DFT results

- TaFeGe (Pnma): r2SCAN+rVV10 formation energy from the elements -0.30 eV/atom
- realgar (arsenic monosulfide): r2SCAN+rVV10 formation energy from the elements -0.14 eV/atom; vs measured: formation enthalpy -31.8 kJ/mol for AsS (α, realgar, 298.15 K)
- V7Al45 (C2/m): DFT-r2SCAN formation energy from the elements -0.16 eV/atom
- Zr8NbSi7O32 (I-4): PBE0 formation energy from the elements -3.19 eV/atom
- Na3NiF6 (P21/c): DFT-r2SCAN formation energy from the elements -2.61 eV/atom
- hexagonal Sr2PdGa3 (No. 187): DFT-r2SCAN formation energy from the elements -0.63 eV/atom
- tetragonal EuPd2Si2 (No. 139): DFT-r2SCAN formation energy from the elements -0.85 eV/atom
- orthorhombic Zn2PN3 (No. 36): DFT-r2SCAN formation energy from the elements -0.55 eV/atom
- triclinic Ag8Ga7AlO16 (No. 1): r2SCANh formation energy from the elements -1.45 eV/atom
- orthorhombic Cs2Pd2Hg (No. 71): DFT-r2SCAN formation energy from the elements -0.13 eV/atom
- hexagonal YPdSn (No. 189): DFT-r2SCAN formation energy from the elements -0.98 eV/atom
- Sc2Sb (P4/nmm): r2SCAN+rVV10 formation energy from the elements -0.92 eV/atom
- Tb3Cu20Sb11 (F-43m): DFT-r2SCAN formation energy from the elements -0.19 eV/atom
- La2AlGe2 (C2/c): r2SCAN+rVV10 formation energy from the elements -0.82 eV/atom
- PtSe4 (P21/c): r2SCAN+rVV10 formation energy from the elements -0.20 eV/atom
- cubic NbSn (No. 198): DFT-r2SCAN formation energy from the elements -0.11 eV/atom
- triclinic LaMnO(AsO4) (No. 2): DFT-r2SCAN formation energy from the elements -2.33 eV/atom
- triclinic NaAg7B24O40 (No. 1): r2SCANh formation energy from the elements -2.25 eV/atom
- monoclinic Tb(SO3)F (No. 11): DFT-r2SCAN formation energy from the elements -2.78 eV/atom
- cubic ErV2Al20 (No. 227): DFT-r2SCAN formation energy from the elements -0.21 eV/atom
- tetragonal ZrInAl (No. 141): DFT-r2SCAN formation energy from the elements -0.47 eV/atom
- Ga18O18(AsO4)5(PO4) (P1): r2SCANh formation energy from the elements -1.92 eV/atom
- PrEuPd4 (F-43m): DFT-r2SCAN formation energy from the elements -0.77 eV/atom
- InSbTe3 (R3m): HSE06+D3 formation energy from the elements -0.24 eV/atom
- orthorhombic Sr2Zn3O5 (No. 38): DFT-r2SCAN formation energy from the elements -2.08 eV/atom
- triclinic Y6Bi17CrO36 (No. 1): DFT-r2SCAN formation energy from the elements -1.90 eV/atom
- Ca3Co2V3O12 (C2/c): r2SCAN+U formation energy from the elements -2.62 eV/atom
- monoclinic TaCo2B2 (No. 12): DFT-r2SCAN formation energy from the elements -0.40 eV/atom
- rhombohedral Sn3Sb4 (No. 166): r2SCAN+rVV10 formation energy from the elements 0.01 eV/atom
- triclinic Gd7Ti8O26 (No. 1): r2SCAN+U formation energy from the elements -3.52 eV/atom
- orthorhombic CuAg24Sn7 (No. 44): DFT-r2SCAN formation energy from the elements 0.03 eV/atom
- monoclinic Sr4Nb3O10 (No. 14): r2SCAN+rVV10 formation energy from the elements -3.14 eV/atom